Simulation summary

Calculations on C substituted for Si at the coincidence interface of tetragonal MoSi₂(110) and the Si-terminated 3C-SiC(111) surface (A = 0.71 nm² per solute, coincidence lattice of 4:9 surface meshes, azimuthal rotation 0.1°, SiC strained by -2% and -2.3%) with RPBE (remark: the same calculation in r2SCAN missed its lab check; an idealized interface, with no sites tried inside the SiC; a lower, rearranged form isn't counted; includes a transfer of charge that parted faces wouldn't have) yield an effect of solute on work of separation, per solute atom, Rice-Wang (positive = cohesion-enhancing, negative = embrittling), SiC-side fracture surface carrying the solute of -0.80 eV.
With r2SCAN, we obtain for As-site Si adjacent to Ga-site Si in GaAs (gallium arsenide) (charge 0, atom: As with 1 Si at 2.40 Å and 3 Ga at 2.48 to 2.49 Å, 2.4 Å from the defect) a net Bader charge on As in the ground state of -0.77 e and a Bader charge difference Δq of As (defective minus pristine crystal) of -0.10 e.
With r2SCAN, we obtain for wurtzite GaN with Cr on 8.33% of the cation sites (stress-free, one quasi-random Ga44Cr4N48 cell, uniform polarization reversal through the layered hexagonal structure) (remark: not checked against measurements) a ferroelectric switching barrier of 411.9 meV per formula unit and an energy of the switched state referenced to the as-built state, dopants staying on the same sites of 0.0 meV per formula unit.
Calculations on the reaction Si-O + H2 → Si-H + H-O of one molecule with one Si-O bond in vitreous MgSiO₃ (at a 1.63 Å scissile bond chosen as representative, where the attacked silicon has 4 O ligands and the leaving oxygen binds 1 Si and 2 Mg at 117° and 125° to the bond) with rev-vdW-DF2 on r²SCAN+rVV10 geometries (remark: barely checked against measurements; a learned potential made the glass; other bonds change too; probably about 0.2 eV too low, to judge by coupled cluster on molecules; the search is unsure in glasses with a metal; the highest of 3 saddles; includes the molecule's move from another atom, where it may react more easily; a higher saddle may lie on the way) yield an activation energy relative to the molecule's lowest-energy state next to the bond of 1.95 eV.
Calculations on a Ga interstitial defect in CoSi₂ (cobalt disilicide) [No. 225] with optB86b-vdW on r²SCAN geometries (remark: not checked against measurements; a lower, disordered structure isn't counted; it pushes an atom of Co off its site) yield a solution energy of Ga relative to bulk Ga of 1.78 eV.
Calculations on the reaction CH3OH* → CH3* + OH* on Ru(0001) precovered with 1.3 dmpd per nm² (1.59 nm² cell, dmpd: 2,4-dimethylpentadienyl) with optB88-vdW//rev-vdW-DF2 (remark: the same calculation in rev-vdW-DF2 missed its lab check on clean surfaces' barriers; a structure isn't fully relaxed; the clean surface's cell may differ in width) yield a TS energy shift, covered minus clean surface, gas-referenced of -0.09 eV.
Calculations on a C atom (in C5H5Co; bonded to H, 2 C and Co; one of 5 alike) of the adsorbed product of the step CoCp2 → Co(C5H5)* + C5H5* on clean (110) surface of tungsten (coverage 0.88 × 10¹⁴ cm⁻²) with RPBE ΔSCF on r²SCAN+rVV10 geometries (remark: its lab check passed, but had no case like this; the product may have lower forms) yield a C 1s binding energy (referenced to the Fermi level, calibrated to one measured line) of 284.48 eV.
Calculations on the protolytic cleavage of a ligand from MoI₄ by HN(CH₃)₂ yielding Mo(N(CH₃)₂)I3 and HI in the gas phase with transition-state theory with Eckart tunneling on PBE0-D3(BJ)//ωB97X-D3(BJ) (remark: the same calculation in ωB97M-V missed its lab check on rates) yield a log10 of the high-pressure-limit rate constant (cm³ molecule⁻¹ s⁻¹) at 100 °C of -16.9, a log10 of the high-pressure-limit rate constant (cm³ molecule⁻¹ s⁻¹) at 200 °C of -16.2, a log10 of the high-pressure-limit rate constant (cm³ molecule⁻¹ s⁻¹) at 300 °C of -15.7 and a log10 of the high-pressure-limit rate constant (cm³ molecule⁻¹ s⁻¹) at 400 °C of -15.4.
With HSE06-D3(BJ)//r²SCAN+rVV10, we obtain for the reaction Cl* + H* → HCl(g) (recombinative desorption) at the two atoms of one dimer (Ga-Cl and P-H) on otherwise clean GaP(001)-(2×4) with mixed dimers (cell area 2.36 nm²) (remark: its k-points omit Γ, so the gap may be too wide) a theoretical band gap of the thin slab before the reaction step (surface states included) of 1.93 eV, a highest occupied orbital energy E_HOMO of the unreacted slab (vacuum level at zero) of -5.40 eV, an E_LUMO of the slab vs. vacuum (before the step) of -3.47 eV, a theoretical E_gap (thin slab, incl. surface states, after reaction, any gas product removed) of 1.93 eV, a vacuum-referenced highest occupied level of the reacted slab once any volatile product has desorbed of -5.05 eV and a post-reaction slab LUMO (vs. vacuum, any volatile product removed) of -3.12 eV.
Calculations on an O atom (bonded to 3 Ga; 3.72 Å from the defect) at interstitial H (charge -1; as H on metal; nearest metals Ga at 1.6 Å, Ga at 1.9 Å, Ga at 2.6 Å, Ga at 2.9 Å and Ga at 3.0 Å) in amorphous In-Ga-O with In:Ga = 1:5 with r2SCAN (remark: not checked against measurements; a learned potential made the glass; usually not the lowest form at this charge; without the cell's charged background, about 0.2 eV higher per unit of positive charge; with the core hole its sign may differ) yield an initial-state ΔBE(O 1s) vs. the O mean in the defect-free film of -0.68 eV and an initial-state O 1s core-level binding energy shift relative to the same atom in the defect-free structure of -0.13 eV.
With rev-vdW-DF2, we obtain for the band of the bend of OH bonded to three Al (the highest in wavenumber of 4 such; 3 modes per cell) at the reacting site after the step O-H* + HfCl4 → O-HfCl3* + HCl on hydroxylated (11̄02) surface of α-Al₂O₃ at OH coverages of 4.1 nm⁻² (terminal) and 4.1 nm⁻² (bridging) (1.2 nm² surface cell) (remark: such values missed their lab check in r2SCAN+rVV10; the product may have lower forms) an intensity-weighted mean harmonic frequency of 1218 cm-1.
With RPBE on rescaled r²SCAN geometries, we obtain for an extra O atom in amorphous Ta50Si20N30 (mean over cells, without zero-point energy) (remark: not checked against measurements; a most stable site has a host atom moved to another place, and a lower one may have been missed; the glass itself settled at a site, which makes this unsure; a site's energy may be too low, if the glass itself settled; a learned potential made the glass) an E_sol (most stable site, per atom, vs. triplet O₂ gas) of -3.04 eV.
Calculations on the first intermediate in the aqueous cleavage of the Si-Si bond of Si(OH)3-Si(SiH3)3 (a cluster model of silicon) by water (3 further explicit waters, in pure water, associative path; at this point: adduct) with B3LYP-D4/C-PCM yield a silicon–silicon separation along the bond to the leaving group of 2.355 Å.
With LAK on r²SCAN geometries, we obtain for a Zn atom (bonded to 4 O; to 5 O without the defect; 2.50 Å from the defect) at an O vacancy (charge +2; the missing O was bonded to 2 In and 2 Zn; nearest metals Zn at 2.2 Å, In at 2.3 Å, In at 2.5 Å, Zn at 2.5 Å and In at 3.4 Å) in In-Ga-Zn oxide (amorphous, 10:1:1 metal atomic ratio) (remark: such values missed their lab check; a learned potential made the glass) a ⁶⁷Zn quadrupole coupling constant (C_Q) of 51.2 MHz.
With r²SCAN on HSE06 geometries, we obtain for N-site C adjacent to Al-site Ca in AlN (aluminum nitride) (charge +1, spin 1/2, about Cs symmetry, nucleus: C with 3 Al at 1.97 to 1.98 Å and 1 Ca at 2.31 Å, part of the defect, 3.75 Å from the atom with the most spin) (remark: this charge is never the stable one; in a test radical the isotropic part was over 25% off the all-electron value) an A_iso(¹³C) of -2.54 MHz and an anisotropic ¹³C HFC A_aniso (A∥ = A_iso + 2A_aniso) of -34.3 MHz.
Calculations on an F atom (bonded to N of the surface) of reacted ClF3 (split into ClF2 (with no bond to the surface) and F (on N)) on β-Si3N4(0001) with 6.0 NH2 and 6.0 NH per nm² (coverage 0.67 per nm²) with PBEsol ΔSCF on r²SCAN+rVV10 geometries (remark: not checked against measurements; other products may be lower; less sure, as electrons probably drifted into a level that the hole pulls down) yield a F 1s binding energy shift with respect to the mean F bonded to Cl in the free ClF₃ molecule (3 atoms) of -2.57 eV.
With r2SCAN, we obtain for an O atom (bonded to 4 Zn; 3.49 Å from the defect) at interstitial H (charge +1; as a hydroxyl; nearest metals Zn at 2.3 Å, Zn at 2.4 Å, Zn at 2.5 Å, Zn at 2.8 Å and In at 3.3 Å) in amorphous In-Zn oxide (In:Zn = 1:3) (remark: such values missed their lab check; a learned potential made the glass; includes a lasting rearrangement of the glass) a C_Q(¹⁷O) of 1.94 MHz and an electric field gradient asymmetry parameter of 0.70.
With LAK on r²SCAN geometries, we obtain for an H atom (neighbours Ga at 1.70 Å (which has 3 O), Ga at 1.74 Å (3 O); nearest O at 2.65 and 2.74 Å) at an O vacancy holding one H (charge +1; as H on metal; the missing O was bonded to 2 Ga and 1 Zn; nearest metals Ga at 2.0 Å, Ga at 2.0 Å, Zn at 2.6 Å, Ga at 3.1 Å and Ga at 3.3 Å) in amorphous Ga-Zn-O with Ga:Zn = 5:1 (remark: such values missed their lab check, which had only other elements; a learned potential made the glass) a C_Q (e²qQ/h) of ²H of 0.063 MHz and an electric field gradient asymmetry parameter of 0.44.
With r²SCAN ΔSCF on r²SCAN+rVV10 geometries, we obtain for an N atom (bonded to 2 C and Ta; one of 3 alike) of intact adsorbed Ta(NMe2)5 on bare RuAl(110) (coverage 1.00 per nm²) (remark: not checked against measurements; at best metastable, as a reacted form is lower) a core-level N 1s binding-energy shift (relative to N bonded to 2 C and Ta in gaseous Ta(NMe2)5, a mean over 5 such atoms, after adding the adsorbate-free surface's work function) of -0.28 eV, an initial-state part of the N 1s shift (relative to N bonded to 2 C and Ta in gaseous Ta(NMe2)5, a mean over 5 such atoms, after adding the adsorbate-free surface's work function) of 1.84 eV and a final-state (screening) part of the N 1s shift (relative to N bonded to 2 C and Ta in gaseous Ta(NMe2)5, a mean over 5 such atoms, after adding the adsorbate-free surface's work function) of -2.12 eV.
With r2SCAN, we obtain for a freestanding 1.17 nm (110) film of Nb (niobium) [No. 229] (5 layers of atoms, upper face decorated with ordered oxygen adatoms (6.4 nm⁻²), J ∥ [001], T = 300 K) (remark: not checked against measurements) a ballistic Landauer conductance per width of 19.8 G₀/nm, a Sharvin conductance per unit cross section G_Sh/A of 1.31 ×10¹⁵ S/m², a bulk-normalized ballistic conductance per area of 0.685, an electrical conductivity normalized to the bulk value for the same constant relaxation time of 0.539 and a ballistic conductance normalised by that of the bare film for the same transport direction of 0.793.
With HSE06 on r²SCAN geometries, we obtain for an In atom (bonded to 6 O; 3.71 Å from the defect) at interstitial H (charge -1; as H on metal; nearest metals In at 1.7 Å, Ga at 2.6 Å, In at 2.8 Å, In at 3.0 Å and In at 3.4 Å) in amorphous In-Ga-O with In:Ga = 2:1 (remark: such values missed their lab check, which had only other elements; a learned potential made the glass; usually not the lowest form at this charge; includes a lasting rearrangement of the glass) a ¹¹⁵In quadrupole coupling C_Q (eQV_zz/h) of -172 MHz.
Calculations on Cd-site Ti in CdTe (cadmium telluride) (lowest-energy configuration for each charge state) with r2SCAN (remark: not checked against measurements) yield a lowest eigenvalue of the elastic dipole tensor in charge state +1, with the Fermi level at the VBM (positive for lattice expansion) of -0.4 eV, a middle of the three eigenvalues of the elastic dipole P, charge state q = +1, Fermi level pinned at the VBM, P > 0 for expansion of -0.4 eV and a largest elastic dipole eigenvalue at charge +1, Fermi energy at the valence-band maximum (positive if the lattice expands) of 0.1 eV.
With r²SCAN with half a core hole, we obtain for an O atom (neighbours Zn at 2.02 Å (which has 4 O), Zn at 2.02 Å (4 O), In at 2.08 Å (5 O), In at 2.10 Å (5 O); 2.67 Å from the defect) at an O vacancy (charge +2; the missing O was bonded to 4 In; nearest metals In at 2.0 Å, In at 2.3 Å, In at 2.4 Å, In at 2.4 Å and Ga at 3.3 Å) in amorphous In-Ga-Zn oxide (In:Ga:Zn = 3:1:2) (1 eV broadening, energy scale calibrated to ZnO's measured peak) (remark: not checked against measurements; a learned potential made the glass; includes a lasting rearrangement of the glass) an O K-edge absorption cross section at the 1st of 5 peaks of 0.80 Mb, an O K-edge absorption cross section at the 2nd of 5 peaks of 0.94 Mb, a photoabsorption cross-section σ at the 3rd of 5 O K-edge peaks of 1.01 Mb, an O K-edge absorption cross section at the 4th of 5 peaks of 0.68 Mb and an O K-edge absorption cross section at the 5th of 5 peaks of 0.62 Mb.
Calculations on a Si atom (bonded to 3 Si at 2.32 to 2.36 Å and 1 Ge at 2.39 Å; 3.9 Å from the defect's centre; 6.3 Å into the Si0.75Ge0.25 from the interface) at a Ge vacancy (charge -1; spin moment 1 μB; 6.3 Å into the Si0.75Ge0.25 from the interface) in a stack of SiO2 on Si0.75Ge0.25(001) strained to Si with r²SCAN ΔSCF on HSE06 geometries (remark: atoms' shifts narrowly missed their lab check; one small model of the interface; the alloy is an ordered stand-in; the mean of any spin-split line; the frozen core made Si's shifts 12% too large in test molecules) yield a ΔE_B(Si 2p) relative to the same atom in the defect-free system of -0.58 eV.
Calculations on the gas-phase dissociation Ru(acac)2(cod)⁺ → Ru(acac)(cod) + acac⁺ (rearranged) (acac: acetylacetonato, cod: 1,5-cyclooctadiene) with ωB97M-V//ωB97X-D3(BJ) (remark: not checked against measurements) yield an energy of dissociation at 0 K of 4.85 eV.
Calculations on the reaction SiH2I2* → SiHI2* + H* on Si-terminated PtSi(011) (axes b < a < c) precovered with 5.1 F per nm² (1.58 nm² cell) with harmonic transition-state theory on optB88-vdW//rev-vdW-DF2 (remark: the same calculation in rev-vdW-DF2 missed its lab check on clean surfaces' barriers; any barrier to entering the layer is left out) yield a common logarithm of the reaction probability per surface collision from the gas phase at 300 °C, layer blocking not included of -4.3.
With rev-vdW-DF2 on r²SCAN+rVV10 geometries, we obtain for the reaction Ta-O + CH3OH → Ta-OCH3 + H-O of one molecule with one Ta-O bond in vitreous Ta₂O₅ (local geometry of one site selected for a low transition state: Ta–O 1.9 Å, Ta–O–Ta 130°, 6 O nearest neighbours at the attacked Ta, 2 Ta at the leaving O) (remark: the same calculation in r2SCAN+rVV10 missed its lab check on reaction energies; a learned potential made the glass; other bonds change too; the search is unsure in glasses with a metal; the attacked bond doesn't fully break) a reaction energy ΔE referenced to the isolated molecule and the bare glass, negative if favorable of -0.38 eV.
Calculations on vacancy-assisted K migration in NiSi (nickel monosilicide) [No. 62] (Si-site species + V_Si pair, cell setting with b < a < c) with RPBE on r²SCAN geometries (remark: the same calculation in r2SCAN missed its lab check; an upper bound) yield an activation energy for diffusion with a frozen-in vacancy concentration of 0.17 eV.
With PBEsol on HSE06 geometries, we obtain for Tc on Ga's site in wurtzite GaN [P63mc] (charge +1, spin 1/2, about Cs symmetry, nucleus: Tc with 4 N at 1.92 to 2.01 Å, part of the defect and with the most spin) (remark: not checked against measurements) a quadrupole coupling constant C_Q of ⁹⁹Tc of -42.3 MHz.
With r2SCAN, we obtain for a Cl interstitial defect in rutile titanium dioxide a net atomic charge of Cl from Bader analysis, defect charge state +3 of 1.12 e.
With PBEsol on HSE06 geometries, we obtain for Mg on Si's site next to S on O's site in alpha-quartz SiO2 [P3221] (charge -1, spin 1/2, about C1 symmetry, nucleus: O with 2 Si at 1.61 Å, 3.04 Å from the atom with the most spin) a ¹⁷O A_iso of -3.08 MHz, a ¹⁷O anisotropic hfi parameter (A∥ − a)/2 of -4.66 MHz, an eQV_zz/h at the ¹⁷O nucleus of -5.04 MHz and a Voronoi spin population of the atom of 0.028 electrons.
With TASK, we obtain for H interstitial adjacent to the In-terminated InP(001)/Al₂O₃ interface (6.1 Å into the InP from interface 2, the lower cation-terminated (001) face of InP against Al2O3, bonded to 1 P at charge +1, bonded to 1 In at charge -1) (remark: one site in one model; its depth differs with its charge; the same calculation in HSE06 missed its lab check) a spacing of the (q/q−1) and (q+1/q) charge transition levels, U_eff = ε(q/q−1) − ε(q+1/q), at q = 0 of -0.51 eV.